DFT results

Q: What does r2SCAN+rVV10//rev-vdW-DF2 give for SiH2N(CH3)2* → SiHN(CH3)2* + H* on the Mo/Si-terminated (110) surface of tetragonal MoSi2 (remark: the same calculation in rev-vdW-DF2 missed its lab check)?
A: The intrinsic activation energy of the surface step, from the adsorbed reactant is 0.33 eV.

Q: What does optB88-vdW//rev-vdW-DF2 give for the splitting of surface-bound N2H4 into 2 surface-bound NH2 fragments on the (0001) face of ruthenium already carrying 2.9 CH2CHCH2 per square nanometer (in-plane cell area 1.02 nm²) (remark: the same calculation in rev-vdW-DF2 missed its lab check on clean surfaces' barriers)?
A: The intrinsic activation energy of the surface step, from the adsorbed reactant is 0.37 eV, the Ea of the reverse step, with the products adsorbed apart as the reference is 2.32 eV and the ΔEa,app (covered − clean), with gas-phase reference states is 0.68 eV.

Q: What does rev-vdW-DF2 give for the reaction Al(Me-amd)(CH3)* → Al(Me-amd)* + CH3* on Al/Cu-terminated η2-CuAl(001) (axes b < c < a) (Me-amd: N,N'-dimethylacetamidinate) (remark: this method missed its lab check)?
A: The intrinsic activation energy of the surface step, from the adsorbed reactant is 1.73 eV.

Q: What does RPBE//rev-vdW-DF2 give for the reaction Rh(hfac)(CO)2* → Rh(CF3C(O)CC(CF3)O)(CO)2* + H* on Rh(211) precovered with 5.6 CO per nm² (1.78 nm² cell, hfac: hexafluoroacetylacetonate) (remark: the reactant is unbound in this method, so this means little)?
A: The intrinsic activation energy of the surface step, from the adsorbed reactant is 1.08 eV.

Task: estimate the r2SCAN+rVV10//rev-vdW-DF2 result for the reaction Si2Cl6* → 2 SiCl3* on Ni-terminated δ-Ni2Si(100) (axes b < a < c) precovered with 1.9 PF3 per nm² (in-plane cell area 1.05 nm²) (remark: the same calculation in rev-vdW-DF2 missed its lab check on clean surfaces' barriers; close to its periodic image, so may depend on the cell's size; only an estimate, as no saddle converged).
Answer: intrinsic activation energy of the surface step, from the adsorbed reactant 0.65 eV and Ea of the reverse step, with the products adsorbed apart as the reference 2.91 eV

Q: What does RPBE//rev-vdW-DF2 give for the reaction Ti(CH2)(CH3)Cp2* → Ti(CH3)Cp2* + CH2* on Si/Ti-terminated C54-TiSi2(131) (axes a < b < c) (remark: an adsorbate's ring lies on the surface, and has nearly left its metal; a lower path, on which other bonds change too, may exist)?
A: The intrinsic activation energy of the surface step, from the adsorbed reactant is 1.09 eV.

Task: estimate the optB88-vdW//rev-vdW-DF2 result for the reaction ScCp2Cl* → ScCpCl* + (Cp)* on Al/Sc-terminated Al3Sc(111) precovered with 3.4 CH3CH(CH2)CH3 per nm² (in-plane cell area 2.03 nm²) (remark: the same calculation in rev-vdW-DF2 missed its lab check on clean surfaces' barriers; DFT didn't follow the whole path).
Answer: intrinsic activation energy of the surface step, from the adsorbed reactant 2.61 eV and saddle-point energy with respect to the gaseous reactant 1.82 eV

Task: estimate the r2SCAN+rVV10//rev-vdW-DF2 result for the reaction Mo(PhEt)2* → Mo(cyclo[C(CHCH3)CHCHCHCHCH])(PhEt)* + H* on Mo(321) precovered with 7.8 H per nm² (1.67 nm² cell, PhEt: ethylbenzene) (remark: the same calculation in rev-vdW-DF2 missed its lab check on clean surfaces' barriers; an adsorbate's ring lies on the surface, and has nearly left its metal).
Answer: intrinsic activation energy of the surface step, from the adsorbed reactant 0.55 eV